{"compound": "AsHgInSe", "space_group": "R3m, rhombohedral", "method": "r²SCAN", "ΔH_f [eV per atom]": -0.34}